First-principles data

1. Np3YBa4O12 (C2/m): r²SCAN+U E above hull 22 meV atom⁻¹, volumetric mass density 7.58 g/cc
2. Ru3HfBa4O12 (R-3m), 99Ru Mössbauer spectrum: r²SCAN mean IS (vs. metallic Ru) -0.25 mm/s
3. TlBa6Te2I3 (C2/m): r²SCAN+rVV10 5s-projected electron count per Te site in the occupied bands 1.9, band center ε_5s − E_F of occupied Te states -11.36 eV, 5p-projected electron count per Te site in the occupied bands 5.4, band center ε_5p − E_F of occupied Te states -3.08 eV, 5p-projected electron count per I site in the occupied bands 5.7, band center ε_5p − E_F of occupied I states -5.04 eV
4. CsNaPaS3 (P21/m): r²SCAN+rVV10 m_h* along b 6.2 mₑ
5. ScCoIn2 (Cmcm): r²SCAN ΔH_f -0.26 eV per atom
6. Sn2Pd4MgLi (R-3m): r²SCAN real part of the relative permittivity at 633 nm -6.7, Im(ε) at 633 nm 3.0
7. WV3Nb2 (R-3m): r²SCAN niobium electric field gradient (V_zz) 0.35 ×10²¹ V/m², electric field gradient asymmetry η at the niobium nucleus 0.00, absolute value of eQV_zz/h at the niobium nucleus 2.73 MHz, highest Nb NQR frequency 0.455 MHz, vanadium electric field gradient (V_zz) 1.05 ×10²¹ V/m², electric field gradient asymmetry η at the vanadium nucleus 0.66
8. Pt2Pd5 (C2/m): r²SCAN K_0 202 GPa
9. Al3FeMn2 (P4/mmm): r²SCAN 3d-projected electron count per Mn site in the occupied bands 5.9, band center ε_3d − E_F of occupied Mn states -2.36 eV, 3d-projected electron count per Fe site in the occupied bands 6.8, band center ε_3d − E_F of occupied Fe states -2.91 eV, 3p-projected electron count per Al site in the occupied bands 2.5, band center ε_3p − E_F of occupied Al states -4.01 eV
10. LiSr3As2H (Pnma): r²SCAN mean Bader basin volume V_Bader of Li 3.7 Å^3, mean Bader basin volume V_Bader of Sr 20.6 Å^3, mean Bader basin volume V_Bader of As 46.0 Å^3, mean Bader basin volume V_Bader of H 12.6 Å^3
11. Au2FeCuO6 (C2/c): r²SCAN+U first-neighbor distance r(Cu–O) 1.92 Å, first-neighbor distance r(Fe–O) 1.92 Å, first-neighbor distance r(Au–O) 1.95 Å
12. Nb2FeCo3 (P63/mmc): r²SCAN magnetic moment per atom 0.00 μ_B/atom
13. YSc3Se6 (P21/m): HSE06 calculated band gap 1.17 eV
14. SrB2Se4 (P21/c): r²SCAN 44 component of the elastic stiffness tensor in Voigt notation 21.5 GPa, 55 component of the elastic stiffness tensor in Voigt notation 21.3 GPa, 66 component of the elastic stiffness tensor in Voigt notation 22.3 GPa, 15 component of the elastic stiffness tensor in Voigt notation -2.9 GPa, 25 component of the elastic stiffness tensor in Voigt notation -1.6 GPa, 35 component of the elastic stiffness tensor in Voigt notation -16.0 GPa
15. C3H5LiO2 (P21/c): r²SCAN+rVV10 ΔH_f -0.76 eV per atom
16. GaAu2Ca (Pnma): r²SCAN 5d-projected electron count per Au site in the occupied bands 9.7, band center ε_5d − E_F of occupied Au states -4.98 eV, 4s-projected electron count per Ga site in the occupied bands 1.4, band center ε_4s − E_F of occupied Ga states -6.84 eV, 4p-projected electron count per Ga site in the occupied bands 2.8, band center ε_4p − E_F of occupied Ga states -3.27 eV
17. Co2NdB2 (I4/mmm): r²SCAN abs. cross section per particle volume (small sphere in water, 400–700 nm) 20 μm²/μm³, abs. cross section per particle volume (small sphere in water, 700–1350 nm) 5.6 μm²/μm³
18. Sn2AlAu5 (C2/m): r²SCAN CIE L* 90, CIE a* 0.00, b* coordinate in CIELAB colour space 4, CIE 1976 a,b chroma 4
19. C22H8F8I4 (P-1): r²SCAN+rVV10 hole effective mass m_h* at 7° from [100] 2.2 mₑ, hole effective mass m_h* at 10° to the [01−1] axis 7.7 mₑ
20. Sn2Pd6Sb (P-62m): r²SCAN CIE L* 81, CIE a* -2, b* coordinate in CIELAB colour space 5, CIE 1976 a,b chroma 6
21. Ni12WGe3 (P4/mmm): r²SCAN tungsten electric field gradient (V_zz) 9.78 ×10²¹ V/m², electric field gradient asymmetry η at the tungsten nucleus 0.00
22. Li3ScRh2O6 (C2/m): r²SCAN shifted to the HSE06 gap direct absorption edge (α = 1 μm⁻¹) 3.68 eV, calculated absorption onset energy minus bandgap 0.25 eV, direct absorption edge (α = 10 μm⁻¹) 3.93 eV, α_dir(589 nm) 0.00 per μm, ideal PCE at 0.5 μm absorber thickness (direct transitions only) 0.6 %
23. Np2KCs2S7 (I4/mmm): r²SCAN+rVV10 band center ε_5f − E_F of occupied Np states -1.58 eV, 3p-projected electron count per S site in the occupied bands 4.5, band center ε_3p − E_F of occupied S states -2.14 eV
24. WV6Nb (Amm2): r²SCAN calculated energy gap including spin-orbit interaction 0.00 eV